- Co<sub>4</sub>Pt<sub>2</sub>TiNiAl<sub>8</sub> [Imm2]: DFT-PBE average bond length from Ti to its 14 closest atoms 2.788 Å